Simulation summary

Within DFT-r2SCAN, an O vacancy decorated with 2 F near the interface of amorphous SiO₂ on amorphous InGaZnO₄ (model no. 2) (0.5 Å into the amorphous SiO2 from interface 2) (remark: one site in one model; includes a wider rearrangement of the stack; not checked against measurements) is found to have a binding energy against dissociation into 2 free F atoms (positive = bound), with charge 0 conserved of 10.67 eV, a binding energy of 2 F relative to free atoms (positive = bound), with the Fermi level at the valence band maximum of amorphous InGaZnO₄ of 7.14 eV, an E_bind(2 F) referenced to free atoms, positive for binding, at E_F = midgap of a-InGaZnO₄ of 8.65 eV and a total energy gain from adding 2 free F atoms, with the Fermi level at the bottom of the conduction band of amorphous InGaZnO₄ of 10.16 eV.

V_O with 2 added F near the a-Al₂O₃/a-InGaZnO₄ interface (0.4 Å into the amorphous Al2O3 from interface 2) was studied in HISS (remark: one site in one model; includes a wider rearrangement of the stack; an unsure charge correction; a lower structure may be missing; not checked against measurements), where its binding energy of 2 F relative to free atoms (positive = bound), with the Fermi level at the valence band maximum of amorphous InGaZnO₄ equals 3.15 eV, its E_bind(2 F) referenced to free atoms, positive for binding, at E_F = midgap of a-InGaZnO₄ equals 6.70 eV and its total energy gain from adding 2 free F atoms, with the Fermi level at the bottom of the conduction band of amorphous InGaZnO₄ equals 10.26 eV.

an O vacancy with added 2 F near the interface of amorphous HfO2 on amorphous InGaZn4O7 (2.7 Å into the amorphous InGaZn4O7 from interface 1) was studied in DFT-r2SCAN (remark: one site in one model; includes a wider rearrangement of the stack; a lower structure may be missing; not checked against measurements), where its binding energy of 2 F relative to free atoms (positive = bound), with the Fermi level at the valence band maximum of amorphous InGaZn₄O₇ equals 6.23 eV, its E_bind(2 F) referenced to free atoms, positive for binding, at E_F = midgap of a-InGaZn₄O₇ equals 7.56 eV and its total energy gain from adding 2 free F atoms, with the Fermi level at the bottom of the conduction band of amorphous InGaZn₄O₇ equals 8.88 eV.